Task: estimate the LAK on r²SCAN geometries result for an H atom (neighbours Ga at 1.60 Å (which has 3 O), In at 1.98 Å (4 O); nearest O at 2.51 and 2.56 Å) at an O vacancy holding one H (charge -1; as H on metal; the missing O was bonded to 2 In, 1 Ga and 1 Zn; nearest metals Zn at 1.8 Å, In at 1.8 Å, Ga at 1.9 Å, In at 2.7 Å and Ga at 3.3 Å) in amorphous InGaZnO4 (cooled at 270 K/ps) (remark: such values missed their lab check, which had only other elements; a learned potential made the glass; it may ionize in a larger cell; metals trap two of the electrons, and in HSE06 such forms are almost never as stable as charge +1; includes a lasting rearrangement of the glass).
Answer: quadrupole coupling C_Q of ²H 0.089 MHz and field-gradient asymmetry η 0.13